Relaxed structures from a DFT study of these cases:
- H2 adsorbed on amorphous Ta2O5 with 4.7 OH per nm², carrying the product of Ru(chd)(CO)3 → Ru(chd)(CO)2* + CO
- the reaction Ru(chd)(CO)2* + H2 → Ru(chd)(CO)2(H2) (which leaves the surface) on amorphous Ta2O5 with 4.7 OH per nm², carrying the product of Ru(chd)(CO)3 → Ru(chd)(CO)2* + CO
- the reaction Ru(chd)(CO)2* + H2 → RuH(CO)2(chd·H)* (and then RuC8H10O2 leaves to the gas) on amorphous Ta2O5 with 4.7 OH per nm², carrying the product of Ru(chd)(CO)3 → Ru(chd)(CO)2* + CO
- the reaction Ru(chd)(CO)2* + H2 → Ru(chd)(CO)(H2)* + CO on amorphous Ta2O5 with 4.7 OH per nm², carrying the product of Ru(chd)(CO)3 → Ru(chd)(CO)2* + CO

They can include metastable forms and reference structures, such as a clean host or a free molecule. Learned potentials proposed many of the starting structures, and made any amorphous part.

A slab (C7H22O67RuTa24), relaxed in r2SCAN+rVV10 with the first 49 atoms held:
121
Lattice="11.1278 0 0 -0.443 11.4116 0 0 0 30" pbc="T T F"
H 3.724 9.519 6
H 2.882 7.387 6.176
O 2.842 9.295 6.318
O 2.924 6.495 6.567
H 0.595 9.244 6.573
H 1.854 0.684 7.546
O 0.745 9.534 7.479
H 6.773 5.905 7.679
O 9.882 7.999 7.74
O 7.698 6.181 7.752
O 4.599 10.292 7.785
O 2.536 0.328 8.125
O 4.84 5.154 8.054
Ta 2.679 9.712 8.248
Ta 3.183 6.081 8.387
O 7.596 0.341 8.471
O 9.711 10.951 8.577
H 5.228 4.592 8.747
O 1.61 5.16 8.701
O 10.525 2.332 8.774
O 10.202 5.142 8.752
Ta 9.133 6.652 8.841
O 3.209 7.957 8.753
Ta 5.841 0.005 9.033
O 1.934 2.64 8.963
Ta 10.502 9.309 9.037
O 4.866 1.625 9.154
Ta 9.224 1.087 9.33
Ta 0.372 3.85 9.551
O 7.918 2.576 9.663
O 1.227 9.526 9.707
Ta 3.028 1.444 9.814
O 8.508 8.423 9.819
O 3.427 10.754 9.916
O -0.254 7.551 10.128
O 3.652 5.792 10.381
O 8.093 5.994 10.474
O 5.946 4.169 10.618
O 5.814 10.594 10.649
Ta 7.89 4.029 10.814
O 9.86 3.814 10.904
O 9.649 0.663 11.041
O 5.704 8.032 10.97
O 10.435 9.963 11.014
O 1.763 1.004 11.234
O 3.557 2.826 11.165
O 1.224 3.877 11.188
Ta 7.494 7.897 11.373
O 2.809 8.551 11.393
Ta 4.326 4.615 11.555
Ta 0.804 8.43 11.55
Ta 4.373 9.517 11.6
Ta -0.209 11.408 12.217
O 1.234 6.774 12.434
O 7.708 9.41 12.46
O 3.748 11.179 12.529
O -0.043 2.036 12.565
O 8.008 3.507 12.588
Ta 1.962 2.706 12.706
O 10.194 8.09 12.712
O 0.991 9.98 12.722
O 5.372 5.518 12.884
Ta 10.025 3.588 12.988
O 2.924 4.582 12.959
O 9.975 5.426 12.999
O 7.683 6.823 12.997
O 4.832 9.001 13.341
O 3.579 2.259 13.665
O 9.715 11.11 13.696
O 1.621 0.864 13.754
O 0.801 3.916 13.843
Ta 1.696 5.8 14.021
Ta 3.462 0.355 14.102
Ta 9.637 7.018 14.091
O 3.07 7.108 14.236
Ta 8.207 10.156 14.155
O 6.733 11.312 14.234
Ta 6.481 5.941 14.333
O 9.406 3.193 14.771
O 0.138 6.681 14.92
O 8.639 8.481 14.968
O 2.897 10.024 15
O 8.323 5.68 15.14
Ta 4.01 8.495 15.091
O 6.273 4.284 15.263
O 5.633 7.211 15.302
O 4.854 0.743 15.44
H 0.757 2.266 15.605
Ta 8.007 3.776 15.899
O 2.255 5.281 15.86
Ta 6.552 0.323 16.069
H 3.232 2.396 16.149
O 5.455 9.668 16.078
O 7.363 2.024 16.244
O 8.028 10.756 16.168
H 2.708 6.01 16.32
H 6.102 9.065 16.463
C 1.133 2.231 16.618
O 3.335 7.833 16.795
H 8.426 10.303 16.916
C 2.518 2.245 16.953
H 2.861 8.267 17.505
H 10.291 2.42 17.557
O 8.403 4.29 17.636
C 0.235 2.365 17.704
Ru 1.507 4.104 17.666
H 3.114 0.408 17.908
O 6.363 0.115 17.961
H 9.035 4.95 17.988
C 0.216 5.317 18.143
C 3.006 1.473 18.163
H 3.022 4.833 18.268
H 4.008 1.817 18.428
O 10.412 5.98 18.418
H 5.53 10.807 18.458
H 2.563 4.509 18.941
C 0.871 2.54 18.982
C 2.038 1.642 19.349
H 1.652 0.668 19.679
H 0.222 2.802 19.812
H 2.558 2.069 20.21

A slab (C7H22O67RuTa24), relaxed in r2SCAN+rVV10 with the first 49 atoms held:
121
Lattice="11.1278 0 0 -0.443 11.4116 0 0 0 30" pbc="T T F"
H 3.724 9.519 6
H 2.882 7.387 6.176
O 2.842 9.295 6.318
O 2.924 6.495 6.567
H 0.595 9.244 6.573
H 1.854 0.684 7.546
O 0.745 9.534 7.479
H 6.773 5.905 7.679
O 9.882 7.999 7.74
O 7.698 6.181 7.752
O 4.599 10.292 7.785
O 2.536 0.328 8.125
O 4.84 5.154 8.054
Ta 2.679 9.712 8.248
Ta 3.183 6.081 8.387
O 7.596 0.341 8.471
O 9.711 10.951 8.577
H 5.228 4.592 8.747
O 1.61 5.16 8.701
O 10.525 2.332 8.774
O 10.202 5.142 8.752
Ta 9.133 6.652 8.841
O 3.209 7.957 8.753
Ta 5.841 0.005 9.033
O 1.934 2.64 8.963
Ta 10.502 9.309 9.037
O 4.866 1.625 9.154
Ta 9.224 1.087 9.33
Ta 0.372 3.85 9.551
O 7.918 2.576 9.663
O 1.227 9.526 9.707
Ta 3.028 1.444 9.814
O 8.508 8.423 9.819
O 3.427 10.754 9.916
O -0.254 7.551 10.128
O 3.652 5.792 10.381
O 8.093 5.994 10.474
O 5.946 4.169 10.618
O 5.814 10.594 10.649
Ta 7.89 4.029 10.814
O 9.86 3.814 10.904
O 9.649 0.663 11.041
O 5.704 8.032 10.97
O 10.435 9.963 11.014
O 1.763 1.004 11.234
O 3.557 2.826 11.165
O 1.224 3.877 11.188
Ta 7.494 7.897 11.373
O 2.809 8.551 11.393
Ta 4.326 4.614 11.555
Ta 0.805 8.429 11.551
Ta 4.373 9.518 11.598
Ta -0.21 11.409 12.216
O 1.234 6.772 12.433
O 7.71 9.41 12.459
O 3.745 11.175 12.53
O -0.045 2.036 12.564
O 8.008 3.508 12.588
Ta 1.961 2.707 12.706
O 10.198 8.089 12.718
O 0.992 9.982 12.721
O 5.371 5.524 12.88
Ta 10.025 3.588 12.99
O 2.925 4.581 12.96
O 9.975 5.427 13.003
O 7.685 6.824 12.999
O 4.838 9.002 13.34
O 3.584 2.254 13.654
O 9.715 11.11 13.696
O 1.618 0.867 13.757
O 0.802 3.914 13.846
Ta 1.697 5.8 14.021
Ta 3.458 0.355 14.101
Ta 9.639 7.017 14.095
O 3.067 7.117 14.225
Ta 8.206 10.157 14.155
O 6.73 11.312 14.232
Ta 6.48 5.942 14.331
O 9.402 3.191 14.77
O 0.141 6.679 14.924
O 8.638 8.482 14.968
O 2.897 10.023 15
O 8.32 5.679 15.143
Ta 4.011 8.495 15.085
O 6.27 4.278 15.248
O 5.628 7.205 15.305
O 4.848 0.745 15.441
H 0.546 2.166 15.662
Ta 7.999 3.772 15.894
O 2.288 5.294 15.854
H 3.066 2.336 16.025
Ta 6.546 0.321 16.066
O 5.459 9.667 16.074
O 7.358 2.022 16.245
O 8.027 10.761 16.166
H 2.735 6.027 16.315
H 6.103 9.064 16.464
C 1 2.193 16.643
O 3.338 7.834 16.796
C 2.407 2.208 16.878
H 8.43 10.315 16.915
H 2.815 8.278 17.464
Ru 1.455 4.09 17.583
O 8.366 4.291 17.639
H 10.253 2.445 17.748
C 0.206 2.375 17.807
H 2.99 0.381 17.856
O 6.359 0.112 17.959
H 8.984 4.976 17.962
C 0.159 5.325 18.013
C 2.976 1.46 18.069
H 4.018 1.749 18.213
H 3.101 4.535 18.164
O 10.39 6.036 18.28
H 5.526 10.802 18.454
H 2.564 4.945 18.677
C 0.94 2.599 19.021
C 2.149 1.742 19.337
H 1.821 0.805 19.806
H 0.356 2.898 19.887
H 2.761 2.255 20.084

A slab (C8H22O68RuTa24), relaxed in r2SCAN+rVV10 with the first 49 atoms held:
123
Lattice="11.1278 0 0 -0.443 11.4116 0 0 0 30" pbc="T T F"
H 3.724 9.519 6
H 2.882 7.387 6.176
O 2.842 9.295 6.318
O 2.924 6.495 6.567
H 0.595 9.244 6.573
H 1.854 0.684 7.546
O 0.745 9.534 7.479
H 6.773 5.905 7.679
O 9.882 7.999 7.74
O 7.698 6.181 7.752
O 4.599 10.292 7.785
O 2.536 0.328 8.125
O 4.84 5.154 8.054
Ta 2.679 9.712 8.248
Ta 3.183 6.081 8.387
O 7.596 0.341 8.471
O 9.711 10.951 8.577
H 5.228 4.592 8.747
O 1.61 5.16 8.701
O 10.525 2.332 8.774
O 10.202 5.142 8.752
Ta 9.133 6.652 8.841
O 3.209 7.957 8.753
Ta 5.841 0.005 9.033
O 1.934 2.64 8.963
Ta 10.502 9.309 9.037
O 4.866 1.625 9.154
Ta 9.224 1.087 9.33
Ta 0.372 3.85 9.551
O 7.918 2.576 9.663
O 1.227 9.526 9.707
Ta 3.028 1.444 9.814
O 8.508 8.423 9.819
O 3.427 10.754 9.916
O -0.254 7.551 10.128
O 3.652 5.792 10.381
O 8.093 5.994 10.474
O 5.946 4.169 10.618
O 5.814 10.594 10.649
Ta 7.89 4.029 10.814
O 9.86 3.814 10.904
O 9.649 0.663 11.041
O 5.704 8.032 10.97
O 10.435 9.963 11.014
O 1.763 1.004 11.234
O 3.557 2.826 11.165
O 1.224 3.877 11.188
Ta 7.494 7.897 11.373
O 2.809 8.551 11.393
Ta 0.819 8.436 11.539
Ta 4.329 4.613 11.55
Ta 4.379 9.517 11.615
Ta -0.207 11.408 12.216
O 1.242 6.731 12.368
O 7.727 9.404 12.465
O 3.77 11.221 12.505
O -0.054 2.029 12.559
O 8 3.509 12.585
Ta 1.945 2.717 12.711
O 1.009 9.99 12.708
O 10.261 8.094 12.763
O 2.924 4.601 12.945
O 5.377 5.525 12.883
Ta 10.031 3.592 12.983
O 9.95 5.438 12.994
O 7.711 6.839 13.005
O 4.812 9.008 13.347
O 3.548 2.306 13.716
O 9.718 11.103 13.699
O 1.624 0.874 13.751
O 0.775 3.926 13.81
Ta 1.721 5.845 13.98
Ta 3.48 0.379 14.078
Ta 9.662 7.008 14.106
O 2.999 7.214 14.234
Ta 8.21 10.154 14.166
O 6.731 11.304 14.241
Ta 6.485 5.971 14.327
O 9.392 3.201 14.762
O 0.176 6.599 14.942
O 8.659 8.475 14.971
O 2.885 10.089 15.009
O 8.324 5.693 15.158
Ta 3.975 8.546 15.155
O 6.26 4.318 15.271
O 5.611 7.231 15.27
O 4.858 0.782 15.427
H 3.393 4.728 15.676
O 2.49 5.065 15.687
H 1.44 2.213 15.855
Ta 8.003 3.787 15.89
Ta 6.546 0.339 16.072
O 5.445 9.693 16.097
O 7.363 2.041 16.24
O 8.018 10.757 16.179
H 6.064 9.096 16.534
O 3.35 7.909 16.823
C 1.583 2.355 16.921
H 3.724 2.503 16.861
H 8.428 10.322 16.932
H 2.975 7.066 17.11
H 10.584 2.552 17.365
C 2.865 2.536 17.527
O 8.525 4.258 17.616
C 0.469 2.605 17.744
Ru 1.672 4.425 17.679
C 0.263 5.623 17.833
H 9.058 5.025 17.886
O 6.319 0.158 17.955
H 5.349 4.066 18
O 10.441 6.275 18.019
H 5.97 3.996 18.405
H 5.461 10.886 18.484
H 3.235 0.9 18.858
C 3.087 1.985 18.923
C 2.839 5.273 18.883
C 0.815 3.057 19.076
H 4.011 2.396 19.332
H -0.011 3.408 19.689
C 1.893 2.311 19.837
O 3.46 5.656 19.777
H 1.467 1.395 20.265
H 2.216 2.923 20.682

A slab (C8H22O68RuTa24), relaxed in r2SCAN+rVV10 with the first 49 atoms held:
123
Lattice="11.1278 0 0 -0.443 11.4116 0 0 0 30" pbc="T T F"
H 3.724 9.519 6
H 2.882 7.387 6.176
O 2.842 9.295 6.318
O 2.924 6.495 6.567
H 0.595 9.244 6.573
H 1.854 0.684 7.546
O 0.745 9.534 7.479
H 6.773 5.905 7.679
O 9.882 7.999 7.74
O 7.698 6.181 7.752
O 4.599 10.292 7.785
O 2.536 0.328 8.125
O 4.84 5.154 8.054
Ta 2.679 9.712 8.248
Ta 3.183 6.081 8.387
O 7.596 0.341 8.471
O 9.711 10.951 8.577
H 5.228 4.592 8.747
O 1.61 5.16 8.701
O 10.525 2.332 8.774
O 10.202 5.142 8.752
Ta 9.133 6.652 8.841
O 3.209 7.957 8.753
Ta 5.841 0.005 9.033
O 1.934 2.64 8.963
Ta 10.502 9.309 9.037
O 4.866 1.625 9.154
Ta 9.224 1.087 9.33
Ta 0.372 3.85 9.551
O 7.918 2.576 9.663
O 1.227 9.526 9.707
Ta 3.028 1.444 9.814
O 8.508 8.423 9.819
O 3.427 10.754 9.916
O -0.254 7.551 10.128
O 3.652 5.792 10.381
O 8.093 5.994 10.474
O 5.946 4.169 10.618
O 5.814 10.594 10.649
Ta 7.89 4.029 10.814
O 9.86 3.814 10.904
O 9.649 0.663 11.041
O 5.704 8.032 10.97
O 10.435 9.963 11.014
O 1.763 1.004 11.234
O 3.557 2.826 11.165
O 1.224 3.877 11.188
Ta 7.494 7.897 11.373
O 2.809 8.551 11.393
Ta 0.819 8.436 11.539
Ta 4.329 4.613 11.55
Ta 4.379 9.517 11.615
Ta -0.207 11.408 12.217
O 1.242 6.732 12.368
O 7.726 9.405 12.465
O 3.771 11.22 12.505
O -0.054 2.029 12.559
O 8 3.51 12.585
Ta 1.945 2.716 12.711
O 1.008 9.99 12.708
O 10.26 8.093 12.762
O 2.924 4.6 12.946
O 5.377 5.527 12.882
Ta 10.031 3.591 12.983
O 9.95 5.437 12.995
O 7.712 6.838 13.005
O 4.813 9.007 13.346
O 3.549 2.304 13.714
O 9.716 11.103 13.699
O 1.624 0.874 13.752
O 0.775 3.926 13.812
Ta 1.72 5.845 13.98
Ta 3.479 0.378 14.078
Ta 9.661 7.008 14.106
O 3.002 7.211 14.232
Ta 8.209 10.154 14.167
O 6.728 11.303 14.241
Ta 6.485 5.97 14.326
O 9.392 3.197 14.761
O 0.176 6.601 14.941
O 8.658 8.476 14.971
O 2.885 10.087 15.007
O 8.324 5.691 15.158
Ta 3.975 8.544 15.154
O 6.259 4.316 15.267
O 5.611 7.229 15.272
O 4.854 0.781 15.43
H 3.395 4.751 15.69
O 2.487 5.071 15.691
H 1.492 2.212 15.864
Ta 8.002 3.784 15.887
Ta 6.543 0.338 16.073
O 5.445 9.691 16.096
O 7.359 2.04 16.241
O 8.017 10.758 16.179
H 6.065 9.094 16.532
O 3.348 7.91 16.821
C 1.616 2.361 16.931
H 3.755 2.536 16.901
H 8.43 10.329 16.933
H 2.969 7.069 17.113
H 10.608 2.53 17.341
C 2.887 2.562 17.555
O 8.523 4.253 17.614
C 0.486 2.599 17.736
Ru 1.665 4.435 17.683
C 0.247 5.624 17.822
H 9.048 5.027 17.883
O 6.318 0.155 17.956
H 5.319 4.125 18.041
O 10.424 6.278 18.002
H 5.976 4.135 18.391
H 5.464 10.88 18.483
H 3.262 0.939 18.901
C 2.809 5.303 18.895
C 3.096 2.022 18.957
C 0.806 3.062 19.071
H 4.006 2.45 19.379
H -0.034 3.403 19.67
O 3.417 5.701 19.792
C 1.882 2.333 19.852
H 1.463 1.412 20.275
H 2.182 2.953 20.699

A slab (C8H20O68RuTa24), relaxed in r2SCAN+rVV10 with the first 49 atoms held:
121
Lattice="11.1278 0 0 -0.443 11.4116 0 0 0 30" pbc="T T F"
H 3.724 9.519 6
H 2.882 7.387 6.176
O 2.842 9.295 6.318
O 2.924 6.495 6.567
H 0.595 9.244 6.573
H 1.854 0.684 7.546
O 0.745 9.534 7.479
H 6.773 5.905 7.679
O 9.882 7.999 7.74
O 7.698 6.181 7.752
O 4.599 10.292 7.785
O 2.536 0.328 8.125
O 4.84 5.154 8.054
Ta 2.679 9.712 8.248
Ta 3.183 6.081 8.387
O 7.596 0.341 8.471
O 9.711 10.951 8.577
H 5.228 4.592 8.747
O 1.61 5.16 8.701
O 10.525 2.332 8.774
O 10.202 5.142 8.752
Ta 9.133 6.652 8.841
O 3.209 7.957 8.753
Ta 5.841 0.005 9.033
O 1.934 2.64 8.963
Ta 10.502 9.309 9.037
O 4.866 1.625 9.154
Ta 9.224 1.087 9.33
Ta 0.372 3.85 9.551
O 7.918 2.576 9.663
O 1.227 9.526 9.707
Ta 3.028 1.444 9.814
O 8.508 8.423 9.819
O 3.427 10.754 9.916
O -0.254 7.551 10.128
O 3.652 5.792 10.381
O 8.093 5.994 10.474
O 5.946 4.169 10.618
O 5.814 10.594 10.649
Ta 7.89 4.029 10.814
O 9.86 3.814 10.904
O 9.649 0.663 11.041
O 5.704 8.032 10.97
O 10.435 9.963 11.014
O 1.763 1.004 11.234
O 3.557 2.826 11.165
O 1.224 3.877 11.188
Ta 7.494 7.897 11.373
O 2.809 8.551 11.393
Ta 4.327 4.61 11.549
Ta 0.818 8.435 11.54
Ta 4.377 9.524 11.615
Ta -0.207 11.409 12.215
O 1.247 6.73 12.368
O 7.729 9.398 12.47
O 3.769 11.226 12.498
O -0.06 2.028 12.554
O 7.996 3.508 12.585
Ta 1.939 2.72 12.712
O 1.01 9.992 12.704
O 10.267 8.089 12.765
O 2.917 4.61 12.94
O 5.378 5.509 12.888
Ta 10.026 3.585 12.986
O 9.95 5.432 12.986
O 7.713 6.834 13.005
O 4.827 9.035 13.358
O 3.538 2.314 13.709
O 9.721 11.098 13.698
O 1.616 0.88 13.75
O 0.768 3.925 13.814
Ta 1.718 5.845 13.983
Ta 3.472 0.379 14.073
Ta 9.662 6.996 14.103
Ta 8.225 10.14 14.175
O 6.719 11.281 14.229
Ta 6.486 5.968 14.327
O 2.964 7.246 14.259
O 9.381 3.18 14.76
O 0.169 6.579 14.947
O 8.675 8.466 14.972
O 2.868 10.092 14.983
Ta 3.984 8.556 15.146
O 8.327 5.677 15.156
O 5.606 7.245 15.235
O 6.248 4.328 15.3
O 4.844 0.805 15.411
H 3.424 4.712 15.633
O 2.525 5.057 15.662
H 1.58 2.21 15.902
Ta 7.994 3.774 15.889
Ta 6.532 0.317 16.037
O 5.372 9.753 16.192
O 8.038 10.762 16.159
O 7.331 2.035 16.25
H 3.871 2.609 16.842
O 3.409 7.949 16.844
H 8.338 10.23 16.901
C 1.742 2.372 16.963
H 5.468 9.434 17.099
H 3.052 7.111 17.168
H 10.746 2.506 17.45
C 3.03 2.615 17.532
O 8.507 4.228 17.623
Ru 1.775 4.452 17.686
C 0.637 2.598 17.807
H 9.058 4.981 17.899
C 0.318 5.595 17.859
O 6.416 0.083 17.955
O 10.467 6.2 18.053
H 6.79 0.702 18.586
C 2.981 5.332 18.828
H 3.556 1.041 18.892
C 3.32 2.111 18.933
C 1.002 3.077 19.124
H 4.214 2.61 19.314
O 3.658 5.71 19.685
H 0.183 3.409 19.757
C 2.122 2.369 19.864
H 1.742 1.428 20.279
H 2.425 2.982 20.716

A slab (H12O66Ta24), relaxed in r2SCAN+rVV10 with the first 49 atoms held:
102
Lattice="11.1278 0 0 -0.443 11.4116 0 0 0 30" pbc="T T F"
H 3.724 9.519 6
H 2.882 7.387 6.176
O 2.842 9.295 6.318
O 2.924 6.495 6.567
H 0.595 9.244 6.573
H 1.854 0.684 7.546
O 0.745 9.534 7.479
H 6.773 5.905 7.679
O 9.882 7.999 7.74
O 7.698 6.181 7.752
O 4.599 10.292 7.785
O 2.536 0.328 8.125
O 4.84 5.154 8.054
Ta 2.679 9.712 8.248
Ta 3.183 6.081 8.387
O 7.596 0.341 8.471
O 9.711 10.951 8.577
H 5.228 4.592 8.747
O 1.61 5.16 8.701
O 10.525 2.332 8.774
O 10.202 5.142 8.752
Ta 9.133 6.652 8.841
O 3.209 7.957 8.753
Ta 5.841 0.005 9.033
O 1.934 2.64 8.963
Ta 10.502 9.309 9.037
O 4.866 1.625 9.154
Ta 9.224 1.087 9.33
Ta 0.372 3.85 9.551
O 7.918 2.576 9.663
O 1.227 9.526 9.707
Ta 3.028 1.444 9.814
O 8.508 8.423 9.819
O 3.427 10.754 9.916
O -0.254 7.551 10.128
O 3.652 5.792 10.381
O 8.093 5.994 10.474
O 5.946 4.169 10.618
O 5.814 10.594 10.649
Ta 7.89 4.029 10.814
O 9.86 3.814 10.904
O 9.649 0.663 11.041
O 5.704 8.032 10.97
O 10.435 9.963 11.014
O 1.763 1.004 11.234
O 3.557 2.826 11.165
O 1.224 3.877 11.188
Ta 7.494 7.897 11.373
O 2.809 8.551 11.393
Ta 4.323 4.61 11.551
Ta 0.817 8.409 11.551
Ta 4.372 9.529 11.607
Ta -0.198 11.397 12.212
O 1.241 6.731 12.386
O 7.718 9.398 12.474
O 3.773 11.231 12.503
O -0.053 2.023 12.559
O 7.999 3.504 12.582
Ta 1.937 2.725 12.715
O 1.006 9.98 12.712
O 10.246 8.091 12.753
O 2.909 4.621 12.939
O 5.378 5.506 12.887
Ta 10.033 3.584 12.973
O 9.941 5.43 12.988
O 7.708 6.83 13.007
O 4.84 9.045 13.354
O 3.547 2.332 13.711
O 9.717 11.096 13.695
O 1.634 0.88 13.755
O 0.766 3.928 13.814
Ta 1.737 5.839 14.038
Ta 3.485 0.402 14.078
Ta 9.659 6.997 14.095
Ta 8.221 10.143 14.174
O 6.714 11.296 14.241
Ta 6.486 5.961 14.324
O 2.922 7.31 14.264
O 9.373 3.17 14.744
O 0.153 6.585 14.959
O 8.68 8.474 14.975
O 2.886 10.121 15.007
Ta 3.993 8.578 15.126
O 8.33 5.683 15.172
O 5.616 7.253 15.214
O 6.272 4.305 15.286
O 4.843 0.842 15.443
O 2.522 5.129 15.678
H 3.118 4.379 15.762
Ta 8.009 3.765 15.882
Ta 6.532 0.328 16.044
O 5.369 9.772 16.207
O 8.042 10.767 16.157
O 7.351 2.039 16.294
O 3.473 7.895 16.838
H 3.165 6.982 16.925
H 8.335 10.23 16.897
H 5.467 9.446 17.11
O 8.564 4.235 17.623
H 9.03 5.038 17.868
O 6.454 0.073 17.971
H 6.866 0.707 18.562

A slab (H12O66Ta24), relaxed in r2SCAN+rVV10 with the first 49 atoms held:
102
Lattice="11.1278 0 0 -0.443 11.4116 0 0 0 30" pbc="T T F"
H 3.724 9.519 6
H 2.882 7.387 6.176
O 2.842 9.295 6.318
O 2.924 6.495 6.567
H 0.595 9.244 6.573
H 1.854 0.684 7.546
O 0.745 9.534 7.479
H 6.773 5.905 7.679
O 9.882 7.999 7.74
O 7.698 6.181 7.752
O 4.599 10.292 7.785
O 2.536 0.328 8.125
O 4.84 5.154 8.054
Ta 2.679 9.712 8.248
Ta 3.183 6.081 8.387
O 7.596 0.341 8.471
O 9.711 10.951 8.577
H 5.228 4.592 8.747
O 1.61 5.16 8.701
O 10.525 2.332 8.774
O 10.202 5.142 8.752
Ta 9.133 6.652 8.841
O 3.209 7.957 8.753
Ta 5.841 0.005 9.033
O 1.934 2.64 8.963
Ta 10.502 9.309 9.037
O 4.866 1.625 9.154
Ta 9.224 1.087 9.33
Ta 0.372 3.85 9.551
O 7.918 2.576 9.663
O 1.227 9.526 9.707
Ta 3.028 1.444 9.814
O 8.508 8.423 9.819
O 3.427 10.754 9.916
O -0.254 7.551 10.128
O 3.652 5.792 10.381
O 8.093 5.994 10.474
O 5.946 4.169 10.618
O 5.814 10.594 10.649
Ta 7.89 4.029 10.814
O 9.86 3.814 10.904
O 9.649 0.663 11.041
O 5.704 8.032 10.97
O 10.435 9.963 11.014
O 1.763 1.004 11.234
O 3.557 2.826 11.165
O 1.224 3.877 11.188
Ta 7.494 7.897 11.373
O 2.809 8.551 11.393
Ta 0.81 8.426 11.545
Ta 4.327 4.613 11.552
Ta 4.377 9.513 11.611
Ta -0.207 11.404 12.217
O 1.215 6.757 12.401
O 7.701 9.409 12.468
O 3.765 11.204 12.513
O -0.041 2.03 12.562
O 8.009 3.507 12.584
Ta 1.954 2.716 12.717
O 10.2 8.1 12.714
O 0.993 9.982 12.725
O 2.92 4.596 12.949
O 5.372 5.518 12.887
Ta 10.042 3.594 12.972
O 9.954 5.433 12.997
O 7.693 6.827 13.002
O 4.823 8.997 13.341
O 3.571 2.282 13.683
O 9.699 11.11 13.692
O 1.627 0.871 13.769
O 0.791 3.924 13.841
Ta 1.748 5.84 14.015
Ta 3.473 0.371 14.082
Ta 9.651 7.022 14.084
O 3.065 7.159 14.211
Ta 8.193 10.16 14.161
Ta 6.485 5.957 14.327
O 6.702 11.308 14.254
O 9.393 3.174 14.746
O 0.149 6.664 14.916
O 8.654 8.491 14.971
O 2.9 10.066 15.012
Ta 3.997 8.53 15.145
O 8.33 5.692 15.167
O 6.291 4.289 15.261
O 5.661 7.247 15.275
O 4.824 0.786 15.468
O 2.35 5.272 15.81
Ta 8.021 3.77 15.874
Ta 6.525 0.349 16.079
O 5.424 9.688 16.125
O 7.998 10.759 16.177
O 7.364 2.04 16.274
H 1.925 4.556 16.289
H 6.099 9.094 16.472
H 2.992 6.876 16.769
O 3.34 7.788 16.765
H 8.412 10.335 16.932
O 8.605 4.242 17.603
H 8.87 5.115 17.903
O 6.334 0.135 17.972
H 5.455 10.822 18.423
